Ta4SiSe8 in F-43m, Bi dopant on a Si site, 1/4 substitution by vdW-DF3-opt2 (remark: doubtful: it includes the strain energy of another functional's geometry) => substitutional energy 0.03 eV
cubic Laves phase NbCr2 by optB88-vdW => electronic DOS in a window of about ±0.4 eV centered on the Fermi energy 1.172 states/eV per atom
cubic CsMnCl3, neutral Cl vacancy defect, 40-atom cell, chemical potentials of the pure elements by PET-OMat-S (machine-learned potential) => formation energy E_f 3.12 eV
Sn3SiS4Te4 in P1 by LAK (remark: doubtful: it includes the strain energy of another functional's geometry) => excess enthalpy over a mechanical mixture of P21/c SiSTe and P21/c SnSTe 0.522 meV/atom